Within r2SCAN+SOC, the (010) surface of Au4Al (Cmmm) (9.7 Å film) is found to have a work function of 5.03 eV.
Mg4AuZn3 (R-3m) was studied in PET-MAD-S 1.6 (machine-learned potential), where its shear modulus (Hill average) equals 25.41 GPa, its Young's modulus (Hill average) equals 66.44 GPa, its elastic constant C11 equals 114.1 GPa, its elastic constant C12 equals 36.92 GPa, its elastic constant C13 equals 20.77 GPa and its elastic constant C33 equals 131.5 GPa.
Within LDA, In substituting for Ga (InGa) in a sheet of GaBNP (1 in 8) is found to have an electron affinity of 4.31 eV.
A 2D sheet of monoclinic Ca₂PbBr₆ (C2/m) (2 layers) was studied in rVV10, where its hole mass (harmonic mean over directions) equals 2.517 m_e.